First-principles data

compound, case, theory, remark, vertical trap level E_T − E_V(Si) for charge +1 → 0 [eV], reorganisation energy released in charge state 0 after vertical charge transition from +1 [eV], mass-weighted distortion ΔQ (+1/0) [amu^½ Å]
SiO2 on Si(001) (model 2), "Si dangling bond (backed by three Si, a centre of the Pb family) near the interface, 1.3 Å into the Si from interface 2", DFT-HSE06, one site in one model; one charge is only metastable; this method failed its lab check, 0.12, 0.30, 2.6